Calculated properties

formula & system & theory & average DOS within approximately ±0.2 eV of the Fermi level [states/eV per atom] & largest local spin magnetic moment μ$_{spin}$ [μB] \\
\hline
Ni3Fe & (111) film, about 8 Å thick, with Co for the outermost Ni & GGA-PBE & 1.006 & 2.817 \\